Formula	Symmetry	Case	Functional	Remark	Result
cubic WN (tungsten mononitride)	Pm-3m	one F atom captured by the N monovacancy	PBEsol on rescaled r2SCAN geometries	not checked against measurements; the lowest interstitial has a host atom off its site, which may take a high barrier to reach; in the undisturbed crystal it would dissolve less, bind to vacancies much more strongly and perhaps move faster	log10 of the vacancy concentration per host atom required to trap 50% of the F at 100 °C -46.0; log10 of the vacancy concentration per host atom required to trap 50% of the F at 400 °C -25.3; log10 of the vacancy concentration per host atom required to trap 50% of the F at 800 °C -15.8
tetragonal PbTiO3	P4mm	interstitial P, in the growth that favours it most, with chemical potentials relative to the elements of -2.64 eV for P	r2SCAN with HSE06 band edges	a lower state may be missing; not checked against measurements	defect formation energy at the valence band maximum (q = +3) -0.51 eV; defect formation energy at the valence band maximum (q = +1) 4.76 eV; defect formation energy at the valence band maximum (q = 0) 6.89 eV; defect formation energy at the valence band maximum (q = -1) 8.79 eV; formation energy with the Fermi level at midgap 4.08 eV
first intermediate in the aqueous cleavage of the Si-N bond of Si(NH2)2(OH)-NHSiH3 (a cluster model of silicon nitride) by water (helped by H2PO4⁻)	-	3 further explicit waters, etchant at 1 mol/L, associative path; at this point: adduct	ωB97M-V/SMD//B3LYP-D4	-	Wiberg bond index of the Si–N bond to the leaving group 0.75; IAO-derived charge of the silicon center 1.76 e; IAO charge on the leaving N -1.18 e
bond-breaking step that turns adsorbed NH2 into adsorbed NH plus hydrogen adatom on N/Ti-terminated TiN(100)	-	-	optB88-vdW//rev-vdW-DF2	not checked against measurements	energy of reaction with all species adsorbed separately 1.07 eV
bond-breaking step that turns adsorbed Hf(NH2)Cl into adsorbed Hf(NH2) plus chlorine adatom on Hf/N-terminated HfN(100)	-	-	harmonic transition-state theory on rev-vdW-DF2	this method missed its lab check on barriers; the program warned about an electronic state	log10 kf(200 °C) in s⁻¹ 0.5; log10 kf(300 °C) in s⁻¹ 2.6; log10 kf(400 °C) in s⁻¹ 4.1; common logarithm of the rate constant of the back reaction in s⁻¹ per site, at 300 °C and unit coverages 11.2
the Σ67 (972)[-111] symmetric tilt grain boundary in bcc W	-	-	r2SCAN	not checked against measurements	work of decohesion to relaxed, pristine free surfaces 4.87 J/m2; work of separation of the perfect crystal along the grain boundary planes 7.49 J/m2
As_Mo defect at a depth of 0.1 Å in Mo/Si-terminated tetragonal MoSi2(110)	-	arsenic relaxes away from the ideal site	r2SCAN+rVV10 on rescaled rev-vdW-DF2 geometries	the same calculation in rev-vdW-DF2 missed its lab check on pure metals; metastable, as the impurity lies lower away from the site	E_form(As_Mo) with respect to AsH3(g) − 3/2 H2(g) and solid Mo 0.60 eV; E_segr from a like site at 4.6 Å depth to this site (negative if exothermic) -4.48 eV
unsaturated bond on a C atom bonded to three Si atoms, close to the interface of SiO2 on the polar faces of 4H-SiC, model 4	-	0.8 Å into the 4H-SiC from interface 2, the C face, (000-1), of 4H-SiC against SiO2, total charge 0, reaction: C• + H2 → C-H + H	r2SCAN	one path at one site in one model; the products have a lower arrangement; the same calculation in HSE06 missed its lab check	energy change from the isolated neutral dangling bond and gaseous H2 to the final state 0.55 eV
an isolated pair of neutral P and Zr atoms	-	lowest electronic state found	scalar-relativistic r2SCAN	-	energy of the next electron configuration found above the lowest at 1 Å separation 0.09 eV; energy of the next electron configuration found above the lowest at 1.2 Å separation 0.89 eV; energy of the next electron configuration found above the lowest at 1.3 Å separation 0.09 eV; energy of the next electron configuration found above the lowest at 1.4 Å separation 0.21 eV; energy of the next electron configuration found above the lowest at 1.5 Å separation 0.06 eV; energy of the next electron configuration found above the lowest at 1.6 Å separation 0.18 eV
AlN (wurtzite), Ca content 16.7% and Hf content 16.7% of cation sites	-	zero stress, single Al32Ca8Hf8N48 SQS, monodomain state	r2SCAN+rVV10	not checked against measurements	elastic stiffness constant C11 274 GPa; elastic stiffness constant C12 132 GPa; elastic stiffness constant C13 116 GPa; elastic stiffness constant C33 224 GPa; elastic stiffness constant C44 83 GPa
fifth transition state in the aqueous cleavage of the Sn-O bond of Sn(CH3)(OH)2-OSn(OH)2CH3 (a cluster model of a tin-oxo resist) by two HF	-	3 further explicit waters, etchant at 1 mol/L, its parts already together, a path on which the metal first binds the new group; at this point: Sn-O breaks	ωB97M-V/SMD//B3LYP-D4	-	Wiberg bond index of the Sn–O bond to the leaving group 0.06; IAO-derived charge of the tin center 1.93 e; IAO charge on the leaving O -0.86 e
monoclinic zirconium oxide	P21/c	substitutional chromium on the zirconium site, spin magnetic moments of 2 and 3 μB in charge states 0 and -1, respectively	DD-r2SCAN	the host also self-traps holes; such barriers missed their lab check, and real ones can be far lower	ΔEb for hole capture, q = -1 (classical, from potential energy curves along the configuration coordinate) 0.12 eV; Marcus barrier for hole capture in charge state -1 0.04 eV